DFT results

crystal, space group, functional, result
K2PbTh2Te6, C2/m, r2SCAN+SOC, valence spin splitting 0.00 meV; valence spin splitting coefficient α 0.00 eV Å; conduction spin splitting 0.00 meV; conduction spin splitting coefficient α 0.00 eV Å
monoclinic C11H17NO4, Cc, r2SCAN+SOC, valence spin splitting 0.00 meV; conduction spin splitting 0.00 meV
triclinic C28H16Cd2N4O8, P-1, r2SCAN+SOC, valence spin splitting 0.00 meV; valence spin splitting coefficient α 0.00 eV Å; conduction spin splitting 0.00 meV; conduction spin splitting coefficient α 0.00 eV Å
monoclinic Sr2LaInTe4, P2/m, r2SCAN+SOC, valence spin splitting 0.00 meV; valence spin splitting coefficient α 0.00 eV Å; conduction spin splitting 0.00 meV; conduction spin splitting coefficient α 0.00 eV Å
monoclinic Li3LaBi2S6, C2/m, r2SCAN+SOC, valence spin splitting 0.00 meV; valence spin splitting coefficient α 0.00 eV Å; conduction spin splitting 0.00 meV; conduction spin splitting coefficient α 0.00 eV Å
CsBeP, C2/m, r2SCAN+SOC, valence spin splitting 0.00 meV; valence spin splitting coefficient α 0.00 eV Å; conduction spin splitting 0.00 meV; conduction spin splitting coefficient α 0.00 eV Å
monoclinic barium dititanate, C2, r2SCAN+SOC, valence spin splitting 1 meV; conduction spin splitting 0.00 meV
monoclinic HfSnF6, C2/m, r2SCAN+SOC, valence spin splitting 0.00 meV; valence spin splitting coefficient α 0.00 eV Å; conduction spin splitting 0.00 meV; conduction spin splitting coefficient α 0.00 eV Å
C14H26N2O8, C2, r2SCAN+SOC, valence spin splitting 1 meV; conduction spin splitting 0.00 meV
defect chalcopyrite cadmium thioaluminate, -, r2SCAN+SOC, valence spin splitting 4 meV; conduction spin splitting 0.00 meV
rhombohedral P2TeS6, R3, r2SCAN+SOC, valence spin splitting 7 meV; conduction spin splitting 280 meV
monoclinic Na3YBi2S6, C2/m, r2SCAN+SOC, valence spin splitting 0.00 meV; valence spin splitting coefficient α 0.00 eV Å; conduction spin splitting 0.00 meV; conduction spin splitting coefficient α 0.00 eV Å
rhombohedral Ag2CdSnBr6, R3, r2SCAN+SOC, valence spin splitting 11 meV; valence spin splitting coefficient α 0.16 eV Å; conduction spin splitting 0.00 meV; conduction spin splitting coefficient α 0.08 eV Å
Li6WN4, P42/nmc, r2SCAN+SOC, valence spin splitting 0.00 meV; valence spin splitting coefficient α 0.00 eV Å; conduction spin splitting 0.00 meV; conduction spin splitting coefficient α 0.00 eV Å
monoclinic C6H10N4O6, C2/c, r2SCAN+SOC, valence spin splitting 0.00 meV; valence spin splitting coefficient α 0.00 eV Å; conduction spin splitting 0.00 meV; conduction spin splitting coefficient α 0.00 eV Å
β-NH4CH2O2N, -, r2SCAN+SOC, valence spin splitting 0.00 meV; valence spin splitting coefficient α 0.00 eV Å; conduction spin splitting 0.00 meV; conduction spin splitting coefficient α 0.00 eV Å